low-density amorphous structure of InGaZnO4 at 5.24 grams per cubic centimetre, O atom (bonded to 2 In, 1 Ga and 1 Zn; 3.70 Å from the defect) at an O vacancy (charge 0; the missing O was bonded to 2 In and 1 Ga; nearest metals In at 2.4 Å, In at 2.5 Å, Ga at 3.1 Å, Ga at 3.4 Å and In at 3.5 Å) by DFT (r2SCAN) (remark: such values missed their lab check; a learned potential made the glass) => quadrupole coupling C_Q of ¹⁷O -4.31 MHz, field-gradient asymmetry η 0.45